Calculated properties

## MoIrCo2 intermetallic [P4/mmm], neutral Co antisite on the Mo site, 32-atom cell
DFT-r2SCAN results
mean outward shift of the defect site's first shell of neighbours: -0.014 Å
largest shift of a host atom: 0.018 Å

## MgCd2Zn3Te6 [Cm], neutral Mg-on-Zn antisite (site 1 of 3), 36-atom cell
DFT-r2SCAN results
mean outward shift of the defect site's first shell of neighbours: 0.110 Å
largest shift of a host atom: 0.112 Å

## NbCoTe2 [P3m1], neutral Te vacancy (4-fold site), 36-atom cell
r2SCAN+rVV10 results
mean outward shift of the defect site's first shell of neighbours: -0.028 Å
largest shift of a host atom: 0.078 Å

## Ca2Zn2Bi3 intermetallic [P-1], neutral Bi vacancy defect (next to 3 Ca and 4 Zn), 28-atom cell
DFT-r2SCAN results
mean outward shift of the defect site's first shell of neighbours: -0.454 Å
largest shift of a host atom: 2.300 Å